Crystal	Theory	Remark	Forward activation barrier from the adsorbed reactant [eV]
CCHO(ads) → CCO(ads) + H(ads) on the Ir(211) surface	rev-vdW-DF2	this method missed its lab check	0.73